First-principles data

r²SCAN gives the (001) surface of La3PdCu3 [Cmcm] a surface energy of 0.94 J m-2.
RPBE gives the Ga2Co3Mn3 (001) surface [No. 47] an E_ads(H) from RPBE of -0.44 eV, an E_ads(Cl) from RPBE of -1.55 eV and a DFT-RPBE ΔΔE_ads(H − Cl) of 1.11 eV.
r²SCAN+rVV10 predicts that Mo3InTe3 [No. 176] has an elongation of the equilibrium morphology of 4.07, a Wulff shape flatness of 1, a Wulff-shape surface energy Σγ_hkl A_hkl/ΣA_hkl of 0.355 J m-2, a nanoparticle formation energy (size 5 nm) of -0.190 eV per atom and a sphericity of the equilibrium crystal shape of 0.75.
r²SCAN predicts that LaNaSe2 [No. 166] has a formation energy of -2.03 eV per atom.
r²SCAN gives LiGaCl4 [P21/c] a volumetric mass density of 2.44 g cm⁻³, a formation energy with respect to competing phases of -43 meV/atom and a cohesive energy (E_coh) of 3.21 eV per atom.
r²SCAN+rVV10 gives the (210) surface of MgRuSb [F-43m] a surface energy of 0.86 J m-2.
r²SCAN predicts that NiMg2Ca2As3 [No. 194] has a formation energy of -1.01 eV per atom.
r²SCAN gives Ca2FeNi16 [R3m] an elastic shear modulus of 82 GPa and a Young's modulus of elasticity of 209 GPa.
HSE06, as a correction to r²SCAN+rVV10 predicts that the Ga2InAg3Se6 (110) surface [No. 82] has an ionization energy (HSE06) of 6.00 eV and an EA (HSE06, most stable surface) of 4.65 eV.
DD-RSH-CAM with spin-orbit coupling gives GeAs2Se4 [No. 166] a calculated energy by which the lowest direct gap exceeds the band gap with the DD-RSH-CAM functional of 0.06 eV.
HSE06 gives Pb2CdBr6 [P-3] a calculated direct gap Eg^dir of 3.98 eV.
r²SCAN gives the NbSi15B8P8 (010) surface [No. 5] a surface energy of 1.59 J m-2.
HSE06 predicts that Zn3N2 [Ia-3] has a magnetic moment per atom of 0.00 μB per atom.
r²SCAN gives Ti2Ba3O7 [No. 42] an electron polaron level below the CBM of 0.99 eV, an electron self-trapping energy of 0.24 eV and an energy gain from electron self-localization on a metal or metalloid atom of 0.24 eV.
the study of a defect (r²SCAN, against HSE06's band edges) gives a titanium atom occupying a bismuth lattice site in Al5Bi3O12 [No. 230] a defect formation energy at mid-gap under the most favorable growth conditions of 2.64 eV and a defect formation energy at mid-gap on the lowest-energy site under the most favorable growth conditions of 2.64 eV.
r²SCAN predicts that SrSi6N8 [No. 44] has an elastic shear modulus of 109 GPa and a Young's modulus of elasticity of 268 GPa.